Computed values

LAK on r2SCAN geometries predicts that an In atom (bonded to 5 O; 2.56 Å from the defect) at interstitial H (charge -1; as H on metal; nearest metals Zn at 1.7 Å, In at 2.0 Å, In at 2.6 Å, Zn at 3.0 Å and Ga at 3.1 Å) in amorphous In-Ga-Zn oxide (In:Ga:Zn = 1:2:1) (remark: such values missed their lab check, which had only other elements; a learned potential made the glass; usually not the lowest form at this charge) has a ¹¹⁵In quadrupole coupling C_Q (eQV_zz/h) of -300 MHz.

HSE06 on r2SCAN geometries predicts that an In atom (bonded to 6 O; 3.69 Å from the defect) at interstitial H (charge -1; as H on metal; nearest metals In at 1.7 Å, In at 3.1 Å, In at 3.3 Å, Ga at 3.6 Å and Zn at 3.7 Å) in a-InGaZnO (In:Ga:Zn = 3:1:2) (remark: such values missed their lab check, which had only other elements; a learned potential made the glass; usually not the lowest form at this charge) has a ¹¹⁵In quadrupole coupling C_Q (eQV_zz/h) of 234 MHz.

r²SCAN gives an In atom (bonded to 5 O at 2.07 to 2.29 Å) in a-InGaZnO (In:Ga:Zn = 10:1:1) (defect-free, quenched sample 3) (remark: such values missed their lab check, which had only other elements; a learned potential made the glass) a ¹¹⁵In quadrupole coupling C_Q (eQV_zz/h) of 125 MHz and an asymmetry η<sub>Q</sub> of the quadrupole coupling tensor of 0.82.

r2SCAN with semicore states predicts that an In atom (bonded to 5 O at 2.04 to 2.20 Å) in amorphous oxide of In and Ga in the atomic ratio 3:1 (defect-free, quenched sample 4) (remark: such values missed their lab check, which had only other elements; a learned potential made the glass) has a ¹¹⁵In quadrupole coupling C_Q (eQV_zz/h) of -153 MHz.

HSE06 on r2SCAN geometries gives an In atom (bonded to 5 O; 3.77 Å from the defect) at an O vacancy holding one H (charge -1; as H on metal; the missing O was bonded to 1 Ga and 3 Zn; nearest metals Ga at 1.7 Å, Zn at 2.0 Å, Zn at 2.7 Å, Zn at 3.1 Å and Zn at 3.2 Å) in a-InGaZnO (In:Ga:Zn = 1:3:6) (remark: such values missed their lab check, which had only other elements; a learned potential made the glass; it may ionize in a larger cell; metals trap two of the electrons, and in HSE06 such forms are almost never as stable as charge +1) a ¹¹⁵In quadrupole coupling C_Q (eQV_zz/h) of -192 MHz.

HSE06 on r2SCAN geometries predicts that an In atom (bonded to 6 O; 3.87 Å from the defect) at an O vacancy (charge 0; the missing O was bonded to 1 In, 1 Ga and 1 Zn; nearest metals In at 1.1 Å, Zn at 1.8 Å, Ga at 2.9 Å, Zn at 3.1 Å and Zn at 3.3 Å) in amorphous In-Ga-Zn oxide (In:Ga:Zn = 1:1:4) (remark: such values missed their lab check, which had only other elements; a learned potential made the glass) has a ¹¹⁵In quadrupole coupling C_Q (eQV_zz/h) of 143 MHz.

LAK on r2SCAN geometries predicts that an In atom (bonded to 6 O; 3.74 Å from the defect) at an O vacancy (charge +2; the missing O was bonded to 2 In and 2 Ga; nearest metals In at 2.2 Å, Ga at 2.2 Å, Ga at 2.3 Å, In at 2.4 Å and In at 3.0 Å) in a-InGaZnO (In:Ga:Zn = 3:2:1) (remark: such values missed their lab check, which had only other elements; a learned potential made the glass; includes a lasting rearrangement of the glass) has a ¹¹⁵In quadrupole coupling C_Q (eQV_zz/h) of 298 MHz.

r²SCAN predicts that an In atom (bonded to 5 O; 3.03 Å from the defect) at interstitial H (charge +1; as a hydroxyl; nearest metals In at 2.5 Å, In at 2.6 Å, In at 2.7 Å, In at 2.8 Å and In at 3.0 Å) in amorphous In2O3 (remark: such values missed their lab check, which had only other elements; a learned potential made the glass) has a ¹¹⁵In quadrupole coupling C_Q (eQV_zz/h) of -231 MHz and an asymmetry η<sub>Q</sub> of the quadrupole coupling tensor of 0.67.